Simulation summary

Crystal, Symmetry, Method, Resistivity at 300 K [μΩ cm]
BaAuZnIn, R3m, r²SCAN, 63.0